DFT results

When NdErB2N4 in No. 155 is calculated with r²SCAN, the E_form is -1.59 eV per atom.

Experimentally, Sc2O3 (Ia-3) has a formation enthalpy of -1908.7 kJ/mol (298 K). We ran HSE on Sc2O3 in No. 33 and found that its E_form is -3.64 eV per atom.

When La3ThO5N in No. 11 is calculated with r²SCAN, the E_form is -3.38 eV per atom.

When V2SiS4 in Pnma is calculated with r2SCAN+rVV10, the E_form is -1.11 eV per atom.

When LaMoB4 in Cmmm is calculated with r2SCAN+rVV10, the E_form is -0.53 eV per atom.

When Na2Cd3GeO6 in No. 12 is calculated with r²SCAN, the E_form is -1.51 eV per atom.

When Zr2GeSiSbTe in No. 25 is calculated with r²SCAN, the E_form is -0.73 eV per atom.

We ran r²SCAN on Sr2Pt in No. 62 and found that its E_form is -0.68 eV per atom.

When Cu5Ge2 in R-3m is calculated with r²SCAN, the E_form is 0.11 eV per atom.

When Ga2Al7As9 in No. 185 is calculated with HSEsol, the E_form is -0.57 eV per atom.

When Cu3AsTe4 in No. 121 is calculated with r²SCAN, the E_form is -0.06 eV per atom.

When Na7Be8GaCmO4(AsO4)7 in No. 5 is calculated with PBE0, the E_form is -2.06 eV per atom.

When Th4Ge3Bi in No. 166 is calculated with r2SCAN+rVV10, the E_form is -0.91 eV per atom.

When Zn2Be8Se7S3 in No. 1 is calculated with r2SCAN+rVV10, the E_form is -0.98 eV per atom.

When LiSbF6 in No. 148 is calculated with r²SCAN, the E_form is -2.74 eV per atom.

We ran r2SCANh on delafossite CuAlO2 in R-3m and found that its E_form is -2.33 eV per atom.